BaZn12 [I4/mmm]; r2SCAN; net magnetic moment: 0.00 μB per atom
BaPdHf<sub>7</sub>O<sub>16</sub> [P1, triclinic]; r2SCAN0; volume: 12.5 Å³ per atom
SrNi<sub>4</sub>O<sub>8</sub> [R-3m, rhombohedral]; r2SCAN+U, with HSE06's ε∞; highest vibration at Γ, with the longitudinal shift: 673 cm⁻¹
CdZn<sub>2</sub>S<sub>3</sub> [Cmc2<sub>1</sub>, orthorhombic], neutral vacant Zn site (Va<sub>Zn</sub>), Zn-rich; r2SCAN; formation energy: 4.70 eV